Calculated properties

r2SCAN+SOC gives Pb substituting for In (8-fold site) in La3Zn8In3 (space group C2/m) (1 in 6) a density of electronic states g(E) within roughly 0.4 eV on either side of the Fermi level of 0.470 states/eV per atom.
r2SCAN predicts that Zn substituting for Ag (next to 9 Ag and 3 Co) in CoAg (space group P-6m2) (1 in 27) (remark: doubtful: the cells may differ in a second way, such as a distortion that only some of them made, so their differences needn't come from the stated change) has a density of electronic states g(E) within roughly 0.4 eV on either side of the Fermi level of 0.599 states/eV per atom, a near-EF spin polarization of -56.05 %, a net spin magnetization integrated over the cell of 51.3 μ_B and a largest local magnetic moment (spin contribution) of 2.097 μ_B.
HSE06 predicts that a neutral W-on-Rh antisite defect (W(Rh)) (site 2 of 3) in Rh3W (space group C2/m, No. 12) (32 atoms/cell) has a density of electronic states g(E) within roughly 0.4 eV on either side of the Fermi level of 0.514 states/eV per atom.
PBEsol predicts that Mn3P4Ru3Zn (space group P-6m2, No. 187) has a density of electronic states g(E) within roughly 0.4 eV on either side of the Fermi level of 0.722 states/eV per atom, a near-EF spin polarization of -6.19 % and a largest local magnetic moment (spin contribution) of 1.696 μ_B.
HSE06 gives Cu substituting for Co in ZrCoZn4 (space group Pmma) (12.5% Cu) a density of electronic states g(E) within roughly 0.4 eV on either side of the Fermi level of 0.349 states/eV per atom.
r2SCAN predicts that AlAu14Mg (space group P4/mmm, No. 123) has a density of electronic states g(E) within roughly 0.4 eV on either side of the Fermi level of 0.304 states/eV per atom.
r2SCAN+D4 gives a neutral Cd-on-S antisite in Yb2CdS4 (space group I41/amd) (28-atom cell) (remark: doubtful: a label or description may not fit the structure that was computed) a density of electronic states g(E) within roughly 0.4 eV on either side of the Fermi level of 3.774 states/eV per atom.
HSE06 gives MgAgF4 (space group P21/c) a density of electronic states g(E) within roughly 0.4 eV on either side of the Fermi level of 0.225 states/eV per atom.
PBEsol gives AgAl2Mn (space group P4/mmm, No. 123) a density of electronic states g(E) within roughly 0.4 eV on either side of the Fermi level of 0.504 states/eV per atom, a near-EF spin polarization of -31.87 % and a largest local magnetic moment (spin contribution) of 1.954 μ_B.
r2SCAN predicts that Si substituting for Ga in TaV2Ga (space group P4/mmm) (1 in 8) has a density of electronic states g(E) within roughly 0.4 eV on either side of the Fermi level of 0.795 states/eV per atom.
PBEsol predicts that Al incorporated on the Ga sublattice (Al(Ga)) in CaGaRh2Si (space group I4mm, No. 107) (1 of 5 replaced) has a density of electronic states g(E) within roughly 0.4 eV on either side of the Fermi level of 0.401 states/eV per atom.
LDA gives N7Ti6Zr (space group I4/mmm, No. 139) a density of electronic states g(E) within roughly 0.4 eV on either side of the Fermi level of 0.420 states/eV per atom.